DFT results

[harmonic transition-state theory on optB88-vdW//rev-vdW-DF2] the reaction NH3* → NH2* + H* on Ni/Si-terminated NiSi(010) (axes b < a < c) (remark: the same calculation in rev-vdW-DF2 missed its lab check on barriers): log10(k1/s⁻¹), forward step, T = 200 °C = 8.0, log10(k1/s⁻¹), forward step, T = 300 °C = 8.8, log10(k1/s⁻¹), forward step, T = 400 °C = 9.4, log10 of the reverse rate constant in s⁻¹ at 300 °C, per site at unit coverages = 5.2, log10 of the reaction probability per gas-surface collision at 300 °C = 0.0
[harmonic transition-state theory on optB88-vdW//rev-vdW-DF2] TiSi(210) surface reaction CH3NH* → CH3N* + H* (Si-terminated slab, cell edges b < c < a) (remark: the same calculation in rev-vdW-DF2 missed its lab check on barriers): log10(k1/s⁻¹), forward step, T = 200 °C = 6.2, log10(k1/s⁻¹), forward step, T = 300 °C = 7.5, log10(k1/s⁻¹), forward step, T = 400 °C = 8.3, log10 of the reverse rate constant in s⁻¹ at 300 °C, per site at unit coverages = 1.7
[harmonic transition-state theory on RPBE//rev-vdW-DF2] reaction Mo((CH3)3CN)2Cl2* + AlH3* → Mo((CH3)3CN)2Cl* + AlH3Cl* on Mo(110) (remark: a lower path, on which other bonds change too, may exist; the barrier may be far too high, as the path may not begin at the reactant's lowest pose): 200 °C forward rate constant per site at unit coverages, log10(k/s⁻¹) = 0.4, 300 °C forward rate constant per site at unit coverages, log10(k/s⁻¹) = 2.3, 400 °C forward rate constant per site at unit coverages, log10(k/s⁻¹) = 3.7
[harmonic transition-state theory on RPBE//rev-vdW-DF2] reaction Al(CH3)3* → Al(CH3)2* + CH3* on Al/Ni-terminated NiAl(110) precovered with 1.2 acac per nm², 1.64 nm² cell, acac: acetylacetonate (remark: may be too fast, as any rise to the separated fragments isn't counted; the reactant is unbound in this method, so this means little): log10(k1/s⁻¹), forward step, T = 200 °C = 12.6, log10(k1/s⁻¹), forward step, T = 300 °C = 12.7, log10(k1/s⁻¹), forward step, T = 400 °C = 12.8
[harmonic transition-state theory on rev-vdW-DF2] SiN(CH3)2(ads) → N(CH3)2(ads) + Si(ads) on Si-terminated NbSi2(10-12) (remark: this method missed its lab check on barriers; a lower path, on which other bonds change too, may exist): log10(k1/s⁻¹), forward step, T = 200 °C = 3.5, log10(k1/s⁻¹), forward step, T = 300 °C = 5.0, log10(k1/s⁻¹), forward step, T = 400 °C = 6.0, log10 of the reverse rate constant in s⁻¹ at 300 °C, per site at unit coverages = 5.5
[harmonic transition-state theory on optB88-vdW//rev-vdW-DF2] RuF* dissociation to Ru* and F* on Ru(0001) at a preadsorbed O coverage of 11.8 nm⁻², 1.02 nm² cell (remark: the same calculation in rev-vdW-DF2 missed its lab check on clean surfaces' barriers): log10(k1/s⁻¹), forward step, T = 200 °C = 1.1, log10(k1/s⁻¹), forward step, T = 300 °C = 3.2, log10(k1/s⁻¹), forward step, T = 400 °C = 4.7
[harmonic transition-state theory on RPBE//rev-vdW-DF2] *CHOH → *COH + *H on t-MoSi2(112) (tetragonal phase, Si-terminated) (remark: the surface itself rearranges): log10(k1/s⁻¹), forward step, T = 200 °C = 2.3, log10(k1/s⁻¹), forward step, T = 300 °C = 4.2, log10(k1/s⁻¹), forward step, T = 400 °C = 5.6
[harmonic transition-state theory on rev-vdW-DF2] surface reaction CH3CH(CH)NC(CH3)NCH(CH3)CH3_ads → CH3CH(CH)NC(CH3)NCH(CH2)CH3_ads + H_ads on single-crystal Co(0001) (remark: this method missed its lab check on barriers): log10(k1/s⁻¹), forward step, T = 200 °C = 6.5, log10(k1/s⁻¹), forward step, T = 300 °C = 7.6, log10(k1/s⁻¹), forward step, T = 400 °C = 8.4, log10 of the reverse rate constant in s⁻¹ at 300 °C, per site at unit coverages = 6.5
[harmonic transition-state theory on r²SCAN+rVV10//rev-vdW-DF2] Mo–H bond cleavage in adsorbed MoH, leaving Mo* and H*, on Mo3Si(110) with Si termination (remark: the same calculation in rev-vdW-DF2 missed its lab check on barriers): log10(k1/s⁻¹), forward step, T = 200 °C = 8.1, log10(k1/s⁻¹), forward step, T = 300 °C = 9.1, log10(k1/s⁻¹), forward step, T = 400 °C = 9.7, log10 of the reverse rate constant in s⁻¹ at 300 °C, per site at unit coverages = 11.9
[harmonic transition-state theory on r²SCAN+rVV10//rev-vdW-DF2] surface reaction SiHF2_ads → SiF2_ads + H_ads on single-crystal W(110) (remark: the same calculation in rev-vdW-DF2 missed its lab check on barriers): log10(k1/s⁻¹), forward step, T = 200 °C = 12.6, log10(k1/s⁻¹), forward step, T = 300 °C = 12.7, log10(k1/s⁻¹), forward step, T = 400 °C = 12.8, log10 of the reverse rate constant in s⁻¹ at 300 °C, per site at unit coverages = 10.7
[harmonic transition-state theory on RPBE//rev-vdW-DF2] Mo(NH2)F5* dissociation to Mo(NH)F5* and H* on the Mo/N termination of β-Mo2N(001): log10(k1/s⁻¹), forward step, T = 200 °C = 1.2, log10(k1/s⁻¹), forward step, T = 300 °C = 3.2, log10(k1/s⁻¹), forward step, T = 400 °C = 4.7, log10 of the reverse rate constant in s⁻¹ at 300 °C, per site at unit coverages = 1.9
[harmonic transition-state theory on optB88-vdW//rev-vdW-DF2] reaction CH3C(O)NCH2* + O* → CH3C(O)NCH* + OH* on the Ir(111) surface (remark: the same calculation in rev-vdW-DF2 missed its lab check on barriers): 200 °C forward rate constant per site at unit coverages, log10(k/s⁻¹) = -0.6, 300 °C forward rate constant per site at unit coverages, log10(k/s⁻¹) = 1.9, 400 °C forward rate constant per site at unit coverages, log10(k/s⁻¹) = 3.6, log10 of the reverse rate constant in s⁻¹ at 300 °C, per site at unit coverages = 5.8
[harmonic transition-state theory on rev-vdW-DF2] TiBr2* → TiBr* + Br* on the Al-terminated Al3Ti(110) surface (remark: this method missed its lab check on barriers; the program warned about an electronic state): log10(k1/s⁻¹), forward step, T = 200 °C = 4.7, log10(k1/s⁻¹), forward step, T = 300 °C = 6.1, log10(k1/s⁻¹), forward step, T = 400 °C = 7.0, log10 of the reverse rate constant in s⁻¹ at 300 °C, per site at unit coverages = 11.3
[harmonic transition-state theory on RPBE//rev-vdW-DF2] reaction Al(N(CH3)2)I* → Al(N(CH3)2)* + I* on Al-terminated θ-CuAl2(001) (remark: the surface itself rearranges): log10(k1/s⁻¹), forward step, T = 200 °C = 4.4, log10(k1/s⁻¹), forward step, T = 300 °C = 5.8, log10(k1/s⁻¹), forward step, T = 400 °C = 6.8, log10 of the reverse rate constant in s⁻¹ at 300 °C, per site at unit coverages = 9.6
[harmonic transition-state theory on optB88-vdW//rev-vdW-DF2] reaction SiN(CH3)2* → N(CH3)2* + Si* on Si-terminated PtSi(011) (axes b < a < c) (remark: the same calculation in rev-vdW-DF2 missed its lab check on barriers): log10(k1/s⁻¹), forward step, T = 200 °C = 11.3, log10(k1/s⁻¹), forward step, T = 300 °C = 11.6, log10(k1/s⁻¹), forward step, T = 400 °C = 11.8, log10 of the reverse rate constant in s⁻¹ at 300 °C, per site at unit coverages = 9.7
[harmonic transition-state theory on r²SCAN+rVV10//rev-vdW-DF2] breakdown of B2 already adsorbed on mixed cobalt/silicon-terminated CoSi(100) into 2 adsorbed boron atoms (remark: the same calculation in rev-vdW-DF2 missed its lab check on barriers; the surface itself rearranges; the saddle has no imaginary mode on a rigid slab; a lower path, on which other bonds change too, may exist; the barrier may be far too high, as the path may not begin at the reactant's lowest pose; the slab's lower magnetic state isn't used): log10(k1/s⁻¹), forward step, T = 200 °C = -8.7, log10(k1/s⁻¹), forward step, T = 300 °C = -4.9, log10(k1/s⁻¹), forward step, T = 400 °C = -2.2
[harmonic transition-state theory on rev-vdW-DF2] surface reaction SiFI* → SiF* + I* on the Si-terminated MnP-type RhSi(011) surface (axes b < a < c) (remark: this method missed its lab check on barriers): log10(k1/s⁻¹), forward step, T = 200 °C = 8.9, log10(k1/s⁻¹), forward step, T = 300 °C = 9.6, log10(k1/s⁻¹), forward step, T = 400 °C = 10.1, log10 of the reverse rate constant in s⁻¹ at 300 °C, per site at unit coverages = 9.7
[harmonic transition-state theory on optB88-vdW//rev-vdW-DF2] TiI4(ads) + AlH2(ads) → AlH2I(ads) + TiI3(ads) on Al-terminated γ-TiAl(110) (remark: the same calculation in rev-vdW-DF2 missed its lab check on barriers; an adsorbed state has a lower form, perhaps behind a barrier; the path may rise further; only an estimate, as no saddle converged): 200 °C forward rate constant per site at unit coverages, log10(k/s⁻¹) = 12.4, 300 °C forward rate constant per site at unit coverages, log10(k/s⁻¹) = 12.3, 400 °C forward rate constant per site at unit coverages, log10(k/s⁻¹) = 12.3
[harmonic transition-state theory on rev-vdW-DF2] the reaction Ir(C2H4)2(Cp)* + H* → Ir(C2H4)2* + CpH* on Al/Ir-terminated IrAl(110) (remark: this method missed its lab check on barriers; DFT didn't follow the whole path): 200 °C forward rate constant per site at unit coverages, log10(k/s⁻¹) = -0.4, 300 °C forward rate constant per site at unit coverages, log10(k/s⁻¹) = 1.4, 400 °C forward rate constant per site at unit coverages, log10(k/s⁻¹) = 2.7, log10 of the reverse rate constant in s⁻¹ at 300 °C, per site at unit coverages = -14.9
[harmonic transition-state theory on optB88-vdW//rev-vdW-DF2] reaction HBr* → Br* + H* on Si/Ti-terminated C54-TiSi2(131) (axes a < b < c) (remark: the same calculation in rev-vdW-DF2 missed its lab check on barriers; the saddle is mainly another motion than the bond's breaking): log10(k1/s⁻¹), forward step, T = 200 °C = 12.9, log10(k1/s⁻¹), forward step, T = 300 °C = 12.9, log10(k1/s⁻¹), forward step, T = 400 °C = 13.0, log10 of the reverse rate constant in s⁻¹ at 300 °C, per site at unit coverages = -5.5, log10 of the reaction probability per gas-surface collision at 300 °C = -0.2
[harmonic transition-state theory on optB88-vdW//rev-vdW-DF2] elementary step HN(CH3)2* → N(CH3)2* + H* on the Si-terminated (011) surface of IrSi (axes b < a < c) (remark: the same calculation in rev-vdW-DF2 missed its lab check on barriers): log10(k1/s⁻¹), forward step, T = 200 °C = 6.6, log10(k1/s⁻¹), forward step, T = 300 °C = 7.7, log10(k1/s⁻¹), forward step, T = 400 °C = 8.5, log10 of the reverse rate constant in s⁻¹ at 300 °C, per site at unit coverages = 7.2, log10 of the reaction probability per gas-surface collision at 300 °C = 0.0
[harmonic transition-state theory on r²SCAN+rVV10//rev-vdW-DF2] SiBrI3* → SiBrI2* + I* on the Si-terminated TaSi2(10-12) surface (remark: the same calculation in rev-vdW-DF2 missed its lab check on barriers): log10(k1/s⁻¹), forward step, T = 200 °C = 10.0, log10(k1/s⁻¹), forward step, T = 300 °C = 10.5, log10(k1/s⁻¹), forward step, T = 400 °C = 10.8, log10 of the reaction probability per gas-surface collision at 300 °C = -1.1
[harmonic transition-state theory on rev-vdW-DF2] surface reaction OSiO_ads → SiO_ads + O_ads on single-crystal Rh(211) (remark: this method missed its lab check on barriers): log10(k1/s⁻¹), forward step, T = 200 °C = -1.7, log10(k1/s⁻¹), forward step, T = 300 °C = 0.9, log10(k1/s⁻¹), forward step, T = 400 °C = 2.7, log10 of the reverse rate constant in s⁻¹ at 300 °C, per site at unit coverages = 2.9
[harmonic transition-state theory on r²SCAN+rVV10//rev-vdW-DF2] cleavage of adsorbed SiCl2N(C(CH3)(NCH3))(CH3) into surface-bound N,N'-dimethylacetamidinate and SiCl2 on the nickel-terminated (100) face of delta-Ni2Si (axes chosen so that b < a < c), Me-amd: N,N'-dimethylacetamidinate (remark: the same calculation in rev-vdW-DF2 missed its lab check on barriers): log10(k1/s⁻¹), forward step, T = 200 °C = 8.8, log10(k1/s⁻¹), forward step, T = 300 °C = 9.4, log10(k1/s⁻¹), forward step, T = 400 °C = 9.8, log10 of the reverse rate constant in s⁻¹ at 300 °C, per site at unit coverages = 9.5